Calculated properties

[HSE06] monoclinic Cu2 K1 Rb1 Te4 Zr1 (No. 3): calculated VBM–CBM gap = 1.94 eV
[rVV10] rhombohedral N2 O2 Pt1 (No. 166), under 2 GPa pressure: calculated VBM–CBM gap = 1.51 eV
[DD-PBE0] trigonal La3 S6 Y1 (No. 156): calculated VBM–CBM gap = 3.18 eV
[HSE06] monoclinic Cd2 Mg4 O1 S1 Te4 (No. 5): calculated VBM–CBM gap = 1.80 eV
[PBEsol] tetragonal Cl5 Cs2 Ge1 I1 (No. 107), under biaxial strain of -0.75% in the (110) plane: calculated VBM–CBM gap = 1.01 eV
[PBEsol] hexagonal As1 C2 Ga1 Mo4 (No. 187): calculated VBM–CBM gap = 0.00 eV
[LMBJ] hexagonal Hf2 N2 Se1 (No. 194), under biaxial strain of +0.75% in the (0001) plane: calculated VBM–CBM gap = 1.53 eV
[B3LYP] delta-TaNO, +1.5% biaxial strain parallel to (001), zero out-of-plane strain: calculated VBM–CBM gap = 2.49 eV [experiment: unstrained TaNO (P21/c): band gap 2.5 eV]
[r2SCAN] monoclinic Cd2 Mg1 S3 Se1 Zn1 (No. 8): calculated VBM–CBM gap = 2.02 eV
[sX-LDA] monoclinic Br3 Hg1 Li1 (No. 12), under biaxial strain of -1% in the (001) plane: calculated VBM–CBM gap = 2.71 eV
[PBEsol] tetragonal Bi1 F1 Na2 Sr1 (No. 123): calculated VBM–CBM gap = 0.26 eV
[WC] B19 WIr, under biaxial strain of -1.5% in the (100) plane: calculated VBM–CBM gap = 0.00 eV
[HSEsol] tetragonal Au2 La1 Sn2 (No. 139), at the lattice parameters of LaAu2Ge2: calculated VBM–CBM gap = 0.00 eV
[PBEsol+SOC] La2RuAgC (P4/mmm): calculated VBM–CBM gap = 0.00 eV
[r2SCAN] monoclinic C1 I2 N2 Sr2 (No. 12): calculated VBM–CBM gap = 4.43 eV
[HSE06] monoclinic Ag2 Au2 O4 Pb1 Sn1 (No. 5), under biaxial strain of +1% in the (001) plane: calculated VBM–CBM gap = 1.60 eV
[r2SCAN+D3(BJ)] SeOF2 (P21/m), at 1 GPa: calculated VBM–CBM gap = 4.26 eV
[vdW-DF2] monoclinic As1 Cs3 Cu2 P1 Rb1 (No. 6): calculated VBM–CBM gap = 0.62 eV
[BLYP] Mo4CuAl3 (P3m1): calculated VBM–CBM gap = 0.00 eV
[r2SCAN] rhombohedral H2 Hf1 Se1 (No. 160), at the lattice parameters of HfSH2: calculated VBM–CBM gap = 0.74 eV
[HSE12s] orthorhombic Al4 Cu1 Pt1 Ru2 (No. 21): calculated VBM–CBM gap = 0.00 eV
[HSE06] orthorhombic Ga2 In1 P3 (No. 44): calculated VBM–CBM gap = 2.09 eV
[r2SCAN] tetragonal Ge1 S2 (No. 122), under biaxial strain of +3% in the (001) plane: calculated VBM–CBM gap = 3.03 eV [experiment: unstrained Ge1 S2 (amorphous): optical gap 3.07 eV]
[LDA] TiV2SiC4 (P3m1): calculated VBM–CBM gap = 0.00 eV